formula; symmetry; theory; result
Nb2CoB2; Cmmm; r2SCAN; enthalpy of formation -0.7 eV per atom
Na2Ni(SeO4)2·2H2O; P-1; r2SCAN+U; "C45 0.2 GPa; C46 -0.9 GPa; C56 3.7 GPa"
Ca2MgIr3Ge4; P-4m2; r2SCAN; "L* (CIELAB colour) 77; CIE a* 5; CIE 1976 b* coordinate 6; chroma (C*ab) 8"
Pd8TiMg2; C2/m; r2SCAN; "mean Mg Bader volume 5.5 Å³; mean Ti Bader volume 9.6 Å³; mean Pd Bader volume 18.3 Å³"